Simulation summary

Co25Ni4 in I-43m, Mg at infinite dilution / r2SCAN meta-GGA / magnesium heat of solution: -0.40 eV / solution energy of Mg referenced to its chemical potential at saturation: -0.07 eV / misfit volume of Mg: 4.7 Å3
Ta3AlC2 MAX phase, Mg at infinite dilution / r2SCAN meta-GGA / magnesium heat of solution: 0.52 eV / solution energy of Mg referenced to its chemical potential at saturation: 0.52 eV / misfit volume of Mg: 3.2 Å3
Co4Ir3 in Immm, Mg at infinite dilution / r2SCAN meta-GGA / magnesium heat of solution: -0.44 eV / solution energy of Mg referenced to its chemical potential at saturation: 0.80 eV / misfit volume of Mg: 6.1 Å3
HfTa2N in P4/nmm, dilute Mg solute / r2SCAN meta-GGA / magnesium heat of solution: 0.57 eV / solution energy of Mg referenced to its chemical potential at saturation: 0.57 eV / misfit volume of Mg: -1.2 Å3
D03 Ta3W in Fm-3m, Mg at infinite dilution / r2SCAN meta-GGA / magnesium heat of solution: 1.08 eV / solution energy of Mg referenced to its chemical potential at saturation: 1.08 eV / misfit volume of Mg: 0.3 Å3
Zr2Mo2C3 in C2/m, Mg at infinite dilution / r2SCAN meta-GGA / magnesium heat of solution: 1.11 eV / solution energy of Mg referenced to its chemical potential at saturation: 1.11 eV / misfit volume of Mg: -0.9 Å3
Ti3AlC4 in Pm-3m, Mg at infinite dilution / r2SCAN meta-GGA / magnesium heat of solution: 1.25 eV / solution energy of Mg referenced to its chemical potential at saturation: 1.43 eV / misfit volume of Mg: 3.5 Å3